DFT results

DFT (r2SCAN) gives CaZnGa2Si (Imm2, orthorhombic) a density of states within about 0.2 eV of the Fermi level of 0.190 states/eV per atom, a Drude plasma energy (mean over directions) of 4.699 eV and a resistivity times mean free path, ρλ (mean over directions) of 21.65 10⁻¹⁶ Ω m². r²SCAN+D3(BJ) gives Pd5SnSe2 (I4/mmm, tetragonal) (+3% biaxial strain in the (001) plane) a density of states within about 0.2 eV of the Fermi level of 0.499 states/eV per atom and a mean in-plane stress, positive in tension of 2.721 GPa. DFT-PBEsol predicts that Ba2Au (P-3m1) (+1.5% shear strain between [11-20] and [0001]) has a density of states within about 0.2 eV of the Fermi level of 0.776 states/eV per atom, a mean Fermi velocity of 4.409 10⁵ m/s, an energy relative to the unstrained cell of 0.141 meV/atom and a shear stress of 0.067 GPa. DFT (r2SCAN) predicts that CaLaN4 (C2, monoclinic) (on the lattice of SrLaN4) has a density of states within about 0.2 eV of the Fermi level of 0.506 states/eV per atom, a Drude plasma energy (mean over directions) of 4.547 eV and a resistivity times mean free path, ρλ (mean over directions) of 12.49 10⁻¹⁶ Ω m². DFT (LDA) gives In2GeTe4 (C2/m, monoclinic) a density of states within about 0.2 eV of the Fermi level of 0.253 states/eV per atom. DFT (r2SCAN) predicts that La2PtGe3 (Imm2, orthorhombic) (on the lattice of La2PtSi3) has a density of states within about 0.2 eV of the Fermi level of 0.402 states/eV per atom. DFT-PBEsol gives Nb4Ru (I4/m, tetragonal) a density of states within about 0.2 eV of the Fermi level of 0.657 states/eV per atom, a shear modulus (Hill average) of 75.99 GPa, a Young's modulus (Hill average) of 203.7 GPa, an elastic constant C11 of 320.3 GPa, an elastic constant C12 of 165.8 GPa and an elastic constant C13 of 148.5 GPa. hybrid DFT (HSE06) gives Ta2AgAl5 (P4/mmm, tetragonal) a density of states within about 0.2 eV of the Fermi level of 0.417 states/eV per atom. AM05 predicts that NiZnAl (P42/mmc, tetragonal) (on the lattice of NiZnGa) has a density of states within about 0.2 eV of the Fermi level of 0.361 states/eV per atom and a largest spin moment on one atom of 0.000 μB. hybrid DFT (HSE06) gives ScNiGe (P63mc, hexagonal) (on the lattice of ScNiSn) a density of states within about 0.2 eV of the Fermi level of 0.745 states/eV per atom. BEEF-vdW gives TaFeRh2 (P4/mmm, tetragonal) a density of states within about 0.2 eV of the Fermi level of 0.748 states/eV per atom, a mean Fermi velocity of 3.622 10⁵ m/s, a spin polarisation near the Fermi level of -41.60 % and a largest spin moment on one atom of 2.525 μB. DFT (LDA) predicts that Ti3Cu2 (I4/mmm) (at 2 GPa) has a density of states within about 0.2 eV of the Fermi level of 0.978 states/eV per atom. SG4 gives HfCu2 (P6/mmm, hexagonal) a density of states within about 0.2 eV of the Fermi level of 0.478 states/eV per atom and a mean Fermi velocity of 4.539 10⁵ m/s. DFT (LDA) gives CrB-type NbB (Cmcm, orthorhombic) (+1.6% biaxial strain in the (001) plane, other dimensions held) a density of states within about 0.2 eV of the Fermi level of 0.257 states/eV per atom and a mean Fermi velocity of 5.665 10⁵ m/s. MS2 predicts that RbLiZnF6 (P312, trigonal) (on the lattice of RbLiHgF6) has a density of states within about 0.2 eV of the Fermi level of 1.182 states/eV per atom. DFT (r2SCAN) gives Rh2LiSi2 (P4/mbm, tetragonal) (on the lattice of Rh2PdSi2) a density of states within about 0.2 eV of the Fermi level of 0.217 states/eV per atom. r²SCAN+D3(BJ)-ATM gives Hf2NbSe2Te4 (P3m1) (+1% uniaxial strain along [11-20]) a density of states within about 0.2 eV of the Fermi level of 0.368 states/eV per atom, an energy relative to the unstrained cell of 0.656 meV/atom and a uniaxial stress, positive in tension of 0.821 GPa. r²SCAN+SOC gives In7Sn2 (P-31m, trigonal) (+1.6% biaxial strain in the (11-20) plane, other dimensions held) (remark: doubtful) a density of states within about 0.2 eV of the Fermi level of 0.444 states/eV per atom. r²SCAN+rVV10 predicts that Ta2Mn3Be (R-3m, rhombohedral) has a density of states within about 0.2 eV of the Fermi level of 1.005 states/eV per atom. mBEEF predicts that L12 CrPd3 (+4.5% shear strain between [110] and [001]) (remark: not the ground state) has a density of states within about 0.2 eV of the Fermi level of 1.193 states/eV per atom, a mean Fermi velocity of 2.876 10⁵ m/s, a spin polarisation near the Fermi level of 38.06 %, a largest spin moment on one atom of 3.444 μB, an energy relative to the unstrained cell of 4.542 meV/atom and a shear stress of 3.297 GPa. DFT (r2SCAN) predicts that CuSiAsSe (R3m) (on the lattice of CuSiAsS) has a density of states within about 0.2 eV of the Fermi level of 0.069 states/eV per atom. hybrid DFT (HSE06) gives ZrAgZn2 (P4/mmm, tetragonal) a density of states within about 0.2 eV of the Fermi level of 0.504 states/eV per atom. LDA+SOC gives CaIr2Ge2 (I4/mmm, tetragonal) a density of states within about 0.2 eV of the Fermi level of 0.292 states/eV per atom. vdW-DF-cx gives Au3AsTe4 (I-42m) a density of states within about 0.2 eV of the Fermi level of 0.449 states/eV per atom.